Computed values

With r2SCAN meta-GGA, we obtain for a neutral In vacancy (site 1 of 3) in In5AlN6 (R3) (24-atom cell) a net spin moment of the cell of 3 μB and a largest spin moment on one atom of 0.526 μB.
Calculations on As2 Ni1 Te2 Zn1(100) (Pmn2_1, #31) (d_slab = 8.7 Å) with DFT (PBEsol) yield a mean distance to the nearest neighbour of 2.431 Å, a distance between the film's outermost nuclei of 6.753 Å and a shortest distance between two atoms of 2.280 Å.